{"formula": "PbCdCoO4 (lead cadmium cobalt oxide)", "sg": "Imma, #74", "xc": "r2SCAN+U", "calculated direct gap Eg^dir [eV]": 0.28, "calculated energy gap including spin-orbit interaction [eV]": 0.29}